Computed values

| Crystal | Case | Theory | Remark | Result |
|---|---|---|---|---|
| porous organosilica glass (SiCOH) with Me/Si = 2/3 (simulation cell: Si27C18O45H54) | reaction Si-O + NH3 → Si-NH2 + H-O of one molecule with one Si-O bond, for one 1.64 Å Si–O bond selected for low transition-state energy, attacked Si coordinated by 3 O and 1 C, leaving O by 2 Si, Si–O–Si angle 128° | r2SCAN on r2SCAN+rVV10 geometries | barely checked against measurements; the glass is a bond-switching model; probably about 0.2 eV too low, to judge by coupled cluster on molecules | transition-state energy (relative to the free gas and the empty glass) 1.09 eV; activation barrier (from the molecule's lowest state beside the bond) 1.07 eV |
| fluorine-doped silicate glass (SiOF) with 7 at% F (Si36F8O68 supercell) | reaction Si-F + H2 → Si-H + HF of one molecule with one Si-F bond, single site chosen for low TS energy, bond length: 1.59 Å, attacked Si coordination: F 1.59 Å, O 1.61 Å, O 1.61 Å, O 1.61 Å, leaving F coordination: 1 Si | r2SCAN on r2SCAN+rVV10 geometries | barely checked against measurements; the glass is a bond-switching model; probably about 0.2 eV too low, to judge by coupled cluster on molecules | transition-state energy (relative to the free gas and the empty glass) 2.58 eV; activation barrier (from the molecule's lowest state beside the bond) 2.60 eV |
| vitreous SiO2 | reaction Si-O + NH3 → Si-NH2 + H-O of one molecule with one Si-O bond, one representative site, d(Si–O) = 1.61 Å, ∠Si–O–Si = 158°, attacked Si bound to 4 O, leaving O to 2 Si | rev-vdW-DF2 on r2SCAN+rVV10 geometries | barely checked against measurements; a learned potential made the glass; probably about 0.2 eV too low, to judge by coupled cluster on molecules | transition-state energy (relative to the free gas and the empty glass) 1.61 eV |
| amorphous Si3N4 with 4.3 NH2 and 4.3 NH per nm² | reaction Ru(C6H6)(chd) → Ru(C6H6)* + chd (Ru(C6H6)(chd) = (benzene)(1,3-cyclohexadiene)ruthenium) at a full inhibitor layer of acetylacetone (enol) (bound by Hacac + NH2* → C5H7O2* + NH3; 3.4 per nm²), 1.16 nm² cell | rev-vdW-DF2//r2SCAN+rVV10 | not checked against measurements; a structure isn't fully relaxed; from a constrained structure, not a true saddle; its edge-sharing tetrahedra may be unusually reactive; one patch of a glass that a learned potential made; other bonds change too; the slab has a lower form | transition-state energy (relative to the separated reactants) 6.81 eV; activation barrier (from the adsorbed state) 7.35 eV; shift of the transition-state energy by the inhibitor (inhibited less uninhibited surface, each at its best site) 5.00 eV |